Computed values

| crystal | space group | case | method | remark | result |
|---|---|---|---|---|---|
| amorphous In-Ga-Zn oxide (In:Ga:Zn = 3:1:1) | - | O atom (neighbours Ga at 1.87 Å (which has 5 O), In at 2.18 Å (5 O), In at 2.25 Å (6 O), In at 2.30 Å (5 O)), defect-free, quenched sample 3 | HSE06 ΔSCF on r2SCAN geometries | not checked against measurements; a learned potential made the glass | core-level O 1s binding-energy shift (relative to its element's mean in the defect-free film) 0.38 eV |
| α-calcium fluoride | - | Ge_Ca center | r2SCAN | - | local moment on the Ge atom (charge -1, in its PAW sphere) 0.36 μB; local moment on the Ge atom (charge -3, in its PAW sphere) 0.34 μB |
| amorphous InGaZnO_x (In/Ga/Zn molar ratio 5/1/6) | - | O atom (bonded to 2 In, 1 Ga and 1 Zn at 1.98 to 2.34 Å), defect-free, quenched sample 3 | r2SCAN | such values missed their lab check; a learned potential made the glass; the sign means little, as η is near 1 | quadrupole coupling C_Q of ¹⁷O 3.06 MHz; field-gradient asymmetry η 0.94 |
| cubic STO | Pm-3m | Mo_Ti center | DD-RSH-CAM | - | distance from the Mo atom to its nearest neighbour, O (charge +2) 1.89 Å; displacement of the Mo atom from the lattice site (charge +2) 0.00 Å; distance from the Mo atom to its nearest neighbour, O (charge +1) 1.87 Å; displacement of the Mo atom from the lattice site (charge +1) 0.00 Å; distance from the Mo atom to its nearest neighbour, O (charge 0) 1.97 Å; displacement of the Mo atom from the lattice site (charge 0) 0.00 Å |
| Gd-doped wurtzite AlN with Gd on 25% of cation sites | - | stress-free, one quasi-random Al36Gd12N48 cell, single domain | r2SCAN+rVV10 | not checked against measurements | piezoelectric constant e33 1.70 C/m²; piezoelectric constant e31 -0.72 C/m²; piezoelectric constant e15 -0.45 C/m²; piezoelectric constant e31,f of a clamped film -1.44 C/m² |
| diffusion of the Al vacancy along the Σ5 (210)[001] symmetric tilt grain boundary in CsCl-type NiAl | - | - | RPBE | not checked against measurements | migration barrier (along [001]) 0.81 eV; migration barrier (along [1-20]) 1.50 eV; migration barrier in the easiest direction minus the bulk's -0.84 eV; migration barrier in the easiest direction minus the bulk's, plus the segregation energy -1.17 eV |
| L12 PtCu3 | - | r2SCAN structure | r2SCAN + spin-orbit coupling | - | mean Fermi velocity 7.60 ×10⁵ m/s |
| tetragonal BaCu8As4 | I4/m | r2SCAN structure | r2SCAN + Boltzmann transport with a constant mean free path | not checked against measurements | transverse orbital magnetoresistance Δρ/ρ (averaged over three axes, with field times mean free path at 100 T nm) 2.4 %; transverse orbital magnetoresistance Δρ/ρ (averaged over three axes, with field times mean free path at 1000 T nm) 53 %; longitudinal orbital magnetoresistance Δρ/ρ (averaged over three axes, with field times mean free path at 100 T nm) 1.3 %; longitudinal orbital magnetoresistance Δρ/ρ (averaged over three axes, with field times mean free path at 1000 T nm) 23 % |
| cubic trinickel silicide | Pm-3m | antiphase boundary with (111) as its boundary plane, with a shift of 1/2[1-10] | RPBE on r2SCAN geometries | the same calculation in r2SCAN missed its lab check | fault energy 471 mJ/m² |
| 4H-silicon carbide | P6_3mc | Zn_Si center, 4H polytype, charge -1, spin 1/2, on the hexagonal site of Si, about Cs symmetry, nucleus: Si with 4 C at 1.86 to 1.90 Å, 1.86 Å from the atom with the most spin, mean of 2 alike | DD-PBE0 on HSE06 geometries | - | net spin on the atom (in its Voronoi cell) 0.006 electrons |
| S impurity at the bcc-Mo Σ11(332)[1-10] STGB | - | most stable site, one solute atom per 0.93 nm² | r2SCAN | - | shortest S-Mo distance from the solute 2.27 Å; Bader charge of the S solute -1.18 e; Voronoi volume of the S solute 13.1 Å³ |
| tetragonal (P42/nmc) ZrO2 | - | clamped to the polar phase's (001) plane at +2% biaxial strain, in its own lowest orientation | HSE06 on r2SCAN+rVV10 geometries | not checked against measurements; the tetragonal cell is distorted, and is tetragonal only on average | highest filled level relative to the polar Pca21 film's (aligned at the anions) -0.13 eV; lowest empty level relative to the polar Pca21 film's (aligned at the anions) 0.07 eV |
| F-covered Si(100)-p(2×1) with all dimers doubly occupied (one F per dimer Si) | - | Ga atom (in C2H6Ga; bonded to 2 C, and to Si of the surface) of reacted GaMe3 (split into C2H6Ga (on Si) and CH3 (on Si)), coverage 0.85 per nm² | r2SCAN+rVV10 | other products may be lower | bond length Ga-C 1.95 Å; bond length Ga-Si (to the surface) 2.43 Å; height above the adsorbate-free surface's top heavy atom 0.9 Å |
| amorphous InGaZnO_x (In/Ga/Zn molar ratio 4/1/1) | - | O atom (bonded to 3 In and 1 Zn; 2.82 Å from the defect) at an O vacancy holding one H (charge -1; as H on metal; the missing O was bonded to 3 In and 1 Ga; nearest metals In at 2.2 Å, In at 2.2 Å, Ga at 2.6 Å, In at 2.9 Å and In at 3.0 Å) | r2SCAN | such values missed their lab check; a learned potential made the glass; metals trap two of the electrons, and in HSE06 such forms are almost never as stable as charge +1; includes a lasting rearrangement of the glass | quadrupole coupling C_Q of ¹⁷O -2.58 MHz; field-gradient asymmetry η 0.82 |
| amorphous In-Zn-O with In:Zn = 5:1 | - | O atom (bonded to 3 In; 3.41 Å from the defect) at an O vacancy holding one H (charge +1; as H on metal; the missing O was bonded to 3 In; nearest metals In at 2.1 Å, In at 2.3 Å, In at 2.5 Å, In at 3.1 Å and In at 3.2 Å) | LAK on r2SCAN geometries | such values missed their lab check; a learned potential made the glass | quadrupole coupling C_Q of ¹⁷O 3.39 MHz |
| the reaction HCl* → Cl* + H* on Al/Rh-terminated RhAl(110) | - | - | RPBE//rev-vdW-DF2 | - | activation barrier from the adsorbed reactant 0.25 eV; energy of the transition state relative to the gas-phase reactant 0.25 eV |